Calculated properties

DFT (r2SCAN) predicts that a B atom occupying a Ge lattice site (BGe) in monoclinic Ag2 Ge1 Se1 Te2 (Cm) (1 out of 6) has a ΔE_sub of 1.1 eV.
MS-PBEl gives a N atom occupying an O lattice site (NO) (site 2 of 4) in tetragonal Ba3 O9 Ta2 Zr1 (P4/mmm) (1 out of 18) a ΔE_sub of 2.5 eV.
AM05 predicts that a Cd atom occupying a Cu lattice site (CdCu) in monoclinic Ag1 Cu2 O4 (C2/c) (1 out of 8) (remark: doubtful: it includes the strain energy of another functional's geometry) has a ΔE_sub of 0.2 eV.
DFT-PBEsol gives a Sb atom occupying a Bi lattice site (SbBi) (3-fold site) in rhombohedral Bi2 Ca1 O6 Ti1 (R3) (1 out of 6) a ΔE_sub of 0.0 eV.
DFT-PBEsol gives a Si atom occupying a Bi lattice site (SiBi) in monoclinic Ag2 Bi1 Sn1 Te4 (P2/m) (1 out of 4) a ΔE_sub of 0.8 eV.
BLYP gives an Al atom occupying a Zn lattice site (AlZn) (next to 3 S and 1 Te) in rhombohedral ordered ZnS0.25Se0.25Te0.5 (R3m) (1 out of 16) (remark: doubtful: it includes the strain energy of another functional's geometry) a ΔE_sub of 0.2 eV.
r2SCAN+SOC predicts that an Ag atom occupying an Au lattice site (AgAu) in tetragonal Au1 Ga4 Ge3 Sr2 (P-4m2) (1 out of 4) (remark: doubtful: it includes the strain energy of another functional's geometry) has a ΔE_sub of 0.8 eV.
DFT-PBEsol gives a Cl atom occupying a Te lattice site (ClTe) in tetragonal Mg1 Pd5 Te1 (P4/mmm) (1 out of 4) a ΔE_sub of 1.9 eV.
DFT (r2SCAN) gives a Cl atom occupying an O lattice site (ClO) (2-fold site) in orthorhombic Hg1 O6 Pd1 Rh2 (Cmmm) (1 out of 18) a ΔE_sub of 1.4 eV.
HSE06+D3(BJ) gives a Cd atom occupying an In lattice site (CdIn) (site 1 of 2) in rhombohedral In3 Te4 (R-3m) (1 out of 12) (remark: doubtful: it includes the strain energy of another functional's geometry) a ΔE_sub of 0.0 eV.
r2SCAN+rVV10 gives a W atom occupying a Cr lattice site (WCr) (site 3 of 3) in trigonal Ba5 Cr5 O14 (P-3m1) (1 out of 5) (remark: not the ground state) a ΔE_sub of 0.6 eV.
DFT-PBEsol gives a Lu atom occupying a Sr lattice site (LuSr) in cubic double perovskite strontium aluminum tantalate (1 out of 8) a ΔE_sub of 1.8 eV.